Simulation summary

Cu2 Mg1 Y1 (Fm-3m, no. 225) by PET-OMat-S (machine-learned potential) → V/N 18 Å^3/atom
Ag2 Ge1 Ni1 Se4 (Pmn21, no. 31) by SevenNet-0 (machine-learned potential) → V/N 25 Å^3/atom
TiAlCu3 (R3m), R3m order with 57% unlike pairs by DFT-r2SCAN → V/N 13 Å^3/atom
C2 Hg1 N2 O2 (Cmce, no. 64) by rev-vdW-DF2 → V/N 15 Å^3/atom
Al1 Fe2 Ti1 (P4/mmm, no. 123), (100) plane strained biaxially by -2.25% by DFT-r2SCAN → V/N 12 Å^3/atom
Rb3VCO8 (Cm) by DFT-PBEsol → V/N 16 Å^3/atom
HfCoGe (Pnma), +1.5% uniaxial strain along [010] by BEEF-vdW → V/N 15 Å^3/atom
LaYO3 (lanthanum yttrium oxide) (R-3, no. 148), pressurized to 6 GPa by DFT-PBEsol → V/N 15 Å^3/atom
F5 Fr2 Pd1 (P4/mmm, no. 123), (001) plane strained biaxially by +0.5% by PET-MAD-S 1.6 (machine-learned potential) → V/N 22 Å^3/atom
Mo4 Re1 S6 Te4 (R3m, no. 160) by r2SCAN+D3(BJ) → V/N 20 Å^3/atom
Ba1 Ga2 Pt1 Zn1 (I-4m2, no. 119) by BLYP → V/N 24 Å^3/atom
Pb6 S1 Te5 (C2/m, no. 12), (010) plane strained biaxially by +2% by GFN1-xTB (tight binding) → V/N 29 Å^3/atom